Computed values

Compound	System	Method	Greatest force pulling the AlF back [eV/Å]	Rise of the AlF at the greatest force [Å]	Angle of its flight from the normal (as the AlF comes clear) [degrees]	Kinetic energy of its lateral motion (as the AlF comes clear) [eV]	Kinetic energy of its rotation and vibration (as the AlF comes clear) [eV]	Kinetic energy of the slab (as the AlF comes clear) [eV]
initially clean Al(111) with 10.9 F atoms added per nm²	recoil ejection of AlF from the surface, outward normal recoil on the AlF moiety as a whole, bridging ligands shared with neighbours included, surface coordination 6 Al-Al/1 F-Al, Al 4.28 Å down from the highest atom, 0.83 nm² surface cell, 0 K, 4.375 eV, one trajectory	r2SCAN molecular dynamics	2.35	0.57	47	0.10	0.05	0.79